Computed values

the reactant complex of the gas-phase reaction Si(CH3)3(N(CH3)2) + Si(OH)(OSiH3)3 → Si(OH)(CH3)3 + Si(OSiH3)3(N(CH3)2), singlet; second reactant: a molecular model of a lone silanol; surface modeled: silica by r2SCAN-D4//ωB97X-D3(BJ) (remark: not checked against measurements) -> relative enthalpy at 298 K (vs. separated reactants) -54.2 kJ mol⁻¹
product complex of the gas-phase protolysis NiCp2 + CH3OH → Ni(CH3O)Cp + CpH, in the S = 1 spin state by ωB97M-V//ωB97X-D3(BJ) (remark: not checked against measurements) -> relative enthalpy at 298 K (vs. separated reactants) 56.7 kJ mol⁻¹
reactant complex of the gas-phase abstraction Ni(dmap)2 + OH → Ni(CH3N(CH3)CHCH(CH3)O)(dmap) + H2O, doublet; dmap: 1-dimethylamino-2-propoxide by ωB97M-V//ωB97X-D3(BJ) (remark: not checked against measurements) -> relative enthalpy at 298 K (vs. separated reactants) -136.8 kJ mol⁻¹
an intermediate of the gas-phase protolysis RhCl(CO)2 + N2H4 → Rh(NH2NH)(CO)2 + HCl, singlet, whose only reacting bonds are the old H-N and the new Rh-N by r2SCAN-D4//ωB97X-D3(BJ) (remark: not checked against measurements) -> relative enthalpy at 298 K (vs. separated reactants) -73.7 kJ mol⁻¹
reactant complex (RC) of the oxidative addition Ru(CO)4(g) + CH3CH2I(g) → Ru(C2H5)I(CO)4(g), singlet state by r2SCAN-D4//ωB97X-D3(BJ) (remark: not checked against measurements) -> relative enthalpy at 298 K (vs. separated reactants) -74.2 kJ mol⁻¹
product complex of the gas-phase ligand exchange Nb(N(CH3)2)5 + AlH3 → NbH(N(CH3)2)4 + AlH2(N(CH3)2), singlet state by ωB97M-V//ωB97X-D3(BJ) (remark: not checked against measurements) -> relative enthalpy at 298 K (vs. separated reactants) -175.1 kJ mol⁻¹
complex between the products Al(CH3)2I and HCl of the gas-phase Al(CH3)2Cl + HI protolysis, singlet state by PBE0-D3(BJ)//ωB97X-D3(BJ) (remark: not checked against measurements) -> relative enthalpy at 298 K (vs. separated reactants) -21.5 kJ mol⁻¹
the reactant complex of the gas-phase oxidative addition NiCl2 + Si2H6 → Ni(SiH3)2Cl2, triplet by PW6B95-D3(BJ)//ωB97X-D3(BJ) (remark: not checked against measurements) -> relative enthalpy at 298 K (vs. separated reactants) -39.6 kJ mol⁻¹
exit-channel complex of the gas-phase AlCl3 + SiH4 → Al(SiH3)Cl2 + HCl silylation, singlet state by PBE0-D3(BJ)//ωB97X-D3(BJ) (remark: not checked against measurements) -> relative enthalpy at 298 K (vs. separated reactants) 96.3 kJ mol⁻¹
gas-phase encounter complex of MoO2Cl2 and C6H5OH leading to MoO2(OC6H5)Cl and HCl, singlet; second reactant: a molecular model of a phenolic hydroxyl; surface modeled: an oxidised carbon mask, or a resist by r2SCAN-D4//ωB97X-D3(BJ) (remark: not checked against measurements) -> relative enthalpy at 298 K (vs. separated reactants) -29.3 kJ mol⁻¹
gas-phase encounter complex of MoO2Br2 and SiH3OH leading to MoO2(OSiH3)Br and HBr, singlet; second reactant: a molecular model of a lone silanol, in its smallest model; surface modeled: silica by PW6B95-D3(BJ)//ωB97X-D3(BJ) (remark: not checked against measurements) -> relative enthalpy at 298 K (vs. separated reactants) -30.7 kJ mol⁻¹
the reactant complex of the gas-phase reaction HN(CH3)2 + Si(OH)3(Si(OH)3) → SiH(OH)3 + Si(OH)3(N(CH3)2), singlet; second reactant: a molecular model of an oxygen vacancy, which is an Si-Si bond; surface modeled: silica by PW6B95-D3(BJ)//ωB97X-D3(BJ) (remark: not checked against measurements) -> relative enthalpy at 298 K (vs. separated reactants) -44.4 kJ mol⁻¹
gas-phase NbCl5 + Al(C2H5)3 ligand-exchange product complex before dissociation into Nb(C2H5)Cl4 and Al(C2H5)2Cl, singlet state by ωB97M-V//ωB97X-D3(BJ) (remark: not checked against measurements) -> relative enthalpy at 298 K (vs. separated reactants) -146.7 kJ mol⁻¹
reactant complex of the gas-phase reaction MoO2Br2 + B(OH)(OSiH3)2 → MoO2(OB(OSiH3)2)Br + HBr, singlet; second reactant: a molecular model of boron's hydroxyl; surface modeled: silica by r2SCAN-D4//ωB97X-D3(BJ) (remark: not checked against measurements) -> relative enthalpy at 298 K (vs. separated reactants) -24.2 kJ mol⁻¹
the reactant complex of the gas-phase ligand exchange SiH3N(CH3)2 + AlI3 → SiH2IN(CH3)2 + AlHI2, singlet by r2SCAN-D4//ωB97X-D3(BJ) (remark: not checked against measurements) -> relative enthalpy at 298 K (vs. separated reactants) -132.9 kJ mol⁻¹
intermediate of the gas-phase ligand exchange Cu(Me-amd) + SiH3N(CH3)2 → Cu(N(CH3)2) + SiH3N(C(CH3)(NCH3))(CH3), singlet, with both the old and the new bonds; Me-amd: N,N'-dimethylacetamidinate by PBE0-D3(BJ)//ωB97X-D3(BJ) (remark: not checked against measurements) -> relative enthalpy at 298 K (vs. separated reactants) -116.4 kJ mol⁻¹
prereactive complex in the gas-phase abstraction reaction of HfCl4 with CH3 forming HfCl3 and CH3Cl, doublet state by ωB97M-V//ωB97X-D3(BJ) (remark: not checked against measurements; strong spin-orbit coupling is left out) -> relative enthalpy at 298 K (vs. separated reactants) -17.2 kJ mol⁻¹
reactant complex (RC) of the oxidative addition PtCl2(CO)(g) + Si2H6(g) → Pt(SiH3)2Cl2(CO)(g), singlet state by r2SCAN-D4//ωB97X-D3(BJ) (remark: not checked against measurements) -> relative enthalpy at 298 K (vs. separated reactants) -140.5 kJ mol⁻¹
reactant complex of the gas-phase reaction Si(CH3)3(NHSi(CH3)3) + Si(OH)(OSiH3)3 → Si(OH)(CH3)3 + Si(CH3)3(NHSi(OSiH3)3), singlet; second reactant: a molecular model of a lone silanol; surface modeled: silica by r2SCAN-D4//ωB97X-D3(BJ) (remark: not checked against measurements) -> relative enthalpy at 298 K (vs. separated reactants) -44.8 kJ mol⁻¹
complex between the products ZrF3I and HF of the gas-phase ZrF4 + HI protolysis, singlet state by r2SCAN-D4//ωB97X-D3(BJ) (remark: not checked against measurements) -> relative enthalpy at 298 K (vs. separated reactants) 0.8 kJ mol⁻¹
pre-reaction complex of the gas-phase insertion RhCl(CO)2 + SiCl2 → Rh(SiCl3)(CO)2, singlet state by PW6B95-D3(BJ)//ωB97X-D3(BJ) (remark: not checked against measurements) -> relative enthalpy at 298 K (vs. separated reactants) -143.1 kJ mol⁻¹
reactant complex of the gas-phase reaction Al(CH3CH(CH3)O)(CH3)2 + Si(OCH3)(OSiH3)3 → Al(OSi(OSiH3)3)(CH3)2 + CH3CH(CH3)OCH3, singlet; second reactant: a molecular model of a methoxy group; surface modeled: silica by ωB97M-V//ωB97X-D3(BJ) (remark: not checked against measurements) -> relative enthalpy at 298 K (vs. separated reactants) -104.4 kJ mol⁻¹
the product complex of the gas-phase protolysis Ru(EtCp)(dmpd) + CH3OH → Ru(CH3O)(dmpd) + EtCpH, singlet; EtCpH: 1-ethylcyclopentadiene, dmpd: 2,4-dimethylpentadienyl by PW6B95-D3(BJ)//ωB97X-D3(BJ) (remark: not checked against measurements) -> relative enthalpy at 298 K (vs. separated reactants) 126.4 kJ mol⁻¹
exit-channel complex of the gas-phase TiF4 + SiCl3 → TiF3 + SiCl3F abstraction, doublet state by ωB97M-V//ωB97X-D3(BJ) (remark: not checked against measurements) -> relative enthalpy at 298 K (vs. separated reactants) -133.3 kJ mol⁻¹
the reactant complex of the gas-phase reaction MoOF4 + Si(CH3)(OSiH3)3 → MoO(CH3)F3 + SiF(OSiH3)3, singlet; second reactant: a molecular model of a methyl; surface modeled: a low-k organosilicate by PW6B95-D3(BJ)//ωB97X-D3(BJ) (remark: not checked against measurements) -> relative enthalpy at 298 K (vs. separated reactants) -61.9 kJ mol⁻¹
product complex of the gas-phase reaction Al(CH3CH(CH3)O)(CH3)2 + Si(OCH3)(OSiH3)3 → Al(CH3CH(CH3)O)(CH3O)(CH3) + Si(CH3)(OSiH3)3, singlet; second reactant: a molecular model of a methoxy group; surface modeled: silica by PBE0-D3(BJ)//ωB97X-D3(BJ) (remark: not checked against measurements) -> relative enthalpy at 298 K (vs. separated reactants) -136.6 kJ mol⁻¹
reactant complex of the gas-phase abstraction CuI + SiH3 → Cu + SiH3I, doublet state by r2SCAN-D4//ωB97X-D3(BJ) (remark: not checked against measurements) -> relative enthalpy at 298 K (vs. separated reactants) -144.1 kJ mol⁻¹
reactant complex of the gas-phase abstraction Ni(dmap)2 + H → Ni(CH3N(CH2)CH2CH(CH3)O)(dmap) + H2, doublet; dmap: 1-dimethylamino-2-propoxide by ωB97M-V//ωB97X-D3(BJ) (remark: not checked against measurements) -> relative enthalpy at 298 K (vs. separated reactants) -80.5 kJ mol⁻¹
reactant complex of the gas-phase reaction Al(CH3CH(CH3)O)(CH3)2 + SiH(NH2)3 → AlH(CH3)2 + Si(NH2)3(OCH(CH3)2), singlet; second reactant: a molecular model of a hydride on nitride; surface modeled: silicon nitride by PBE0-D3(BJ)//ωB97X-D3(BJ) (remark: not checked against measurements) -> relative enthalpy at 298 K (vs. separated reactants) -111.5 kJ mol⁻¹
reactant complex (RC) for the ligand-exchange reaction MoOCl3 + BH3 → MoH(O)Cl2 + BH2Cl in the gas phase, doublet state by PBE0-D3(BJ)//ωB97X-D3(BJ) (remark: not checked against measurements) -> relative enthalpy at 298 K (vs. separated reactants) -88.7 kJ mol⁻¹
the product complex of the gas-phase reaction MoOF4 + Si(NH2)3 → MoF4 + Si(O)(NH2)3, doublet; second reactant: a molecular model of a K centre, which is a threefold Si with an unpaired electron; surface modeled: silicon nitride by PBE0-D3(BJ)//ωB97X-D3(BJ) (remark: not checked against measurements) -> relative enthalpy at 298 K (vs. separated reactants) -324.0 kJ mol⁻¹
reactant complex of the gas-phase reaction HfCpCl3 + cyclo[NHSiH2NHSiH2] → Hf(cyclo[NSiH2NHSiH2])CpCl2 + HCl, singlet; second reactant: a molecular model of a silazane ring of two Si; surface modeled: silicon nitride by PW6B95-D3(BJ)//ωB97X-D3(BJ) (remark: not checked against measurements; a structure keeps a stray imaginary mode) -> relative enthalpy at 298 K (vs. separated reactants) -66.3 kJ mol⁻¹